Computed values

| crystal | symmetry | case | functional | remark | result | measured |
|---|---|---|---|---|---|---|
| tetragonal intermetallic Ta5VSn2 | P-4m2, #115 | Mn_V, 1/4 substitution | HSE | doubtful: it includes the strain energy of another functional's geometry | substitution energy -0.15 eV | - |
| orthorhombic scandium germanide (ScGe3) | Cmcm, #63 | (0 0 1) face, film thickness 3.8 Å | r²SCAN+SOC | - | E_vac − E_F 4.21 eV | - |
| orthorhombic scandium zinc nitride (Sc3ZnN) | Cmcm, #63 | - | MACE-MPA-0 (machine-learned potential) | - | shear modulus (VRH average) 52.43 GPa; VRH-averaged elastic modulus E 130.4 GPa; Hill-averaged Poisson ratio 0.243; polycrystalline longitudinal sound velocity 6.112 km s⁻¹; speed of sound (shear waves, polycrystal) 3.561 km s⁻¹; elastic Debye temperature θ_D 455.5 K | - |
| In3AlSb3As | Pm | - | r²SCAN | - | mean bond length at the Sb site for 4-fold coordination 2.783 Å; mean bond length at the As site for 4-fold coordination 2.660 Å | - |
| Cs2NbSeCl5 | I4mm | (100) surface, 14.6 Å film | GAM | - | computed lowest direct band-gap energy E_dir 1.684 eV | - |
| monoclinic gold indium gallium antimonide (Au3InGaSb) | P21/m, #11 | (0 0 1) face, film thickness 8.1 Å | HSEsol | - | computed band gap 0.00 eV | - |
| tetragonal intermetallic MgAu2Bi | P4/mmm, #123 | neutral Mg_Au, 32-atom simulation cell, with respect to the elemental phases | GGA-PBEsol | - | E_form 0.10 eV | - |
| tetragonal strontium chromium nickel phosphide (SrCrNiP2) | I-4m2, #119 | - | PBEsol+DMFT | - | max. long-lived d moment (PM state) 0.712 μB; maximum instantaneous local moment of a d shell 2.086 μB | - |
| orthorhombic Al3PAsSb | C222, #21 | N_As, x_N = 25% | HSE | - | computed maximum bandgap in the neighbourhood of the Fermi energy 0.717 eV; computed E_LUMO − E_HOMO 0.717 eV | - |
| orthorhombic intermetallic V7Ru5 | Cmmm, #65 | (0 1 0) face, film thickness 6.3 Å | HISS | - | computed band gap 0.00 eV | - |
| tetragonal intermetallic Ta3V4Sn | P4/mmm, #123 | neutral v_Sn, periodic cell with 32 atoms | HSEsol | - | average DOS within approximately ±0.4 eV of the Fermi level 0.859 states/eV per atom | - |
| YB6 | Pm-3m | (110) surface, 11.5 Å film | HSE | - | E_vac − E_F 5.26 eV | YB6 (Pm-3m): work function = 2.22 eV (thermionic emission) |
| monoclinic intermetallic La2Rh2Zn | C2/c, #15 | - | r²SCAN | - | atomic volume 22.0 A^3/atom | - |
| CeMnNi4 | F-43m | Sm substituting for Ce, 1 in 4 | GGA-PBEsol | - | lattice constant a 6.850 Å; ⟨d⟩ from the doped site to its 16 NNs 2.884 Å; relative change in mean atomic volume 0.216 % | - |
| Hf2ZrNbN4 | I-4m2 | neutral N vacancy (next to 3 Hf, 1 Nb and 2 Zr), 32-atom cell, from the pure elements | r²SCAN | doubtful | E_form 3.05 eV | - |
| HfTi2Sb | Cmcm | - | GGA-PBEsol | - | lowest zone-centre optic mode frequency (negative when imaginary) 50.14 cm-1 | - |